Calculated properties

We ran PET-MAD-S 1.6 (machine-learned potential) on neutral H in an interstitial position in CoPt4Ni3Si4 [Pm] (24-atom cell, from the pure elements) and found that its formation energy is 1.0 eV.
When neutral F in an interstitial position in BaOsBiO6 [P312] (27-atom cell, from the pure elements) is calculated with SevenNet-l3i5 (machine-learned potential), the formation energy is -2.2 eV.
When a neutral S vacancy (site 2 of 4) in MgZn5S4Se2 [P3m1] (36-atom cell, from the pure elements) is calculated with HSE (remark: doubtful: it includes the strain energy of another functional's geometry), the formation energy is 4.0 eV.
We ran r2SCAN+D3(BJ)-ATM on a neutral Cl vacancy (2-fold site) in KAgCl3 [C2/c] (30-atom cell, from the pure elements) (remark: doubtful: it includes the strain energy of another functional's geometry) and found that its formation energy is 1.3 eV.
When a neutral P vacancy (site 7 of 7) in Ga8P7As [Cm] (32-atom cell, from the pure elements) is calculated with r²SCAN, the formation energy is 3.8 eV.
When a neutral Cu vacancy (12-fold site) in SrCu12 [C2/m] (26-atom cell, Cu-rich) is calculated with r²SCAN, the formation energy is 0.9 eV.
We ran PET-OMat-S (machine-learned potential) on a neutral Pb vacancy (site 1 of 3) in Pb3Sn3S4Se2 [P3m1] (36-atom cell, from the pure elements) and found that its formation energy is 1.0 eV.
When a neutral B vacancy in CaVB4 [P6/mmm] (24-atom cell, from the pure elements) is calculated with GGA-PBEsol, the formation energy is 2.9 eV.
When neutral Cu in an interstitial position in Ba4Au2AsP [P2/m] (32-atom cell, from the pure elements) is calculated with BEEF-vdW (remark: doubtful: it includes the strain energy of another functional's geometry), the formation energy is 0.8 eV.
When the neutral O self-interstitial in Cs3SO4F [P-43m] (36-atom cell, from the pure elements) is calculated with HSE (remark: doubtful: it includes the strain energy of another functional's geometry), the formation energy is 3.5 eV.
When neutral H in an interstitial position in Nb3N2 [R-3c] (40-atom cell, Nb-rich) is calculated with r2SCAN+rVV10 (remark: doubtful: it includes the strain energy of another functional's geometry), the formation energy is 0.1 eV.
When a neutral Au vacancy in Cs3Au2I [P4/mmm] (24-atom cell, from the pure elements) is calculated with MS-B86bl (remark: doubtful: it includes the strain energy of another functional's geometry), the formation energy is 0.5 eV.
When a neutral vanadium-on-Ga antisite defect in VCuGa2 [P4/mmm] (32-atom cell, from the pure elements) is calculated with r²SCAN, the formation energy is 0.5 eV.
We ran PET-OMat-S (machine-learned potential) on a neutral Ga-on-Ag antisite defect in SrAg2GaSn [I4mm] (25-atom cell, from the pure elements) and found that its formation energy is -0.3 eV.
We ran r²SCAN on a neutral Se vacancy (site 2 of 3) in CsAgPSe3 [P21/c] (24-atom cell, from the pure elements) and found that its formation energy is 1.0 eV.
When a neutral N vacancy (next to 2 Hf and 4 Ti) in HfTi4C2N3 [C2/m] (30-atom cell, from the pure elements) is calculated with r²SCAN (remark: doubtful), the formation energy is 3.2 eV.
When a neutral P vacancy in SrCaPI [R3m] (28-atom cell, from the pure elements) is calculated with r²SCAN, the formation energy is 4.4 eV.
We ran PET-OMat-S (machine-learned potential) on a neutral Zr vacancy (6-fold site) in Zr5GaSn2 [C2/c] (32-atom cell, from the pure elements) and found that its formation energy is 1.7 eV.
We ran HSE on a neutral Se vacancy (site 2 of 2) in Sc5BiSe4 [Immm] (30-atom cell, from the pure elements) (remark: doubtful: it includes the strain energy of another functional's geometry) and found that its formation energy is 4.1 eV.
When a neutral Cl vacancy (1-fold site) in Cs2InCl5 [I4mm] (32-atom cell, from the pure elements) is calculated with WC (remark: doubtful: it includes the strain energy of another functional's geometry), the formation energy is 3.0 eV.
When a neutral Cu vacancy in AuCu4In [F-43m] (24-atom cell, from the pure elements) is calculated with r²SCAN, the formation energy is 0.7 eV.
When a neutral Pt vacancy in LaPtGaN [P4/nmm] (32-atom cell, from the pure elements) is calculated with PET-MAD-S 1.6 (machine-learned potential), the formation energy is 2.1 eV.
We ran HSE on a neutral Al vacancy in Ru3NiAl4 [I4/mmm] (32-atom cell, from the pure elements) (remark: doubtful: it includes the strain energy of another functional's geometry) and found that its formation energy is 5.1 eV.
When a neutral Ir vacancy in NbRuIr2 [P4/mmm] (32-atom cell, from the pure elements) is calculated with r2SCAN+D3(BJ)+SOC, the formation energy is 3.7 eV.